Simulation summary

Task: estimate the r2SCAN result for BaSr3CaTe5 (space group Cm).
Answer: formation energy -2.02 eV/atom

Task: estimate the HSE06 result for InNaGeO4 (space group I-4, tetragonal).
Answer: volume 16.3 Å³/atom

Task: estimate the r2SCAN result for RhTi3Hf2 (space group R-3m, rhombohedral).
Answer: lattice constant a 5.545 Å, lattice constant c 12.14 Å, density 9.302 g/cm³ and mean distance to the nearest neighbour 2.720 Å

Q: What does HSEsol+SOC give for ZnLaSbN (space group R3m, rhombohedral)?
A: The calculated band gap is 0.00 eV.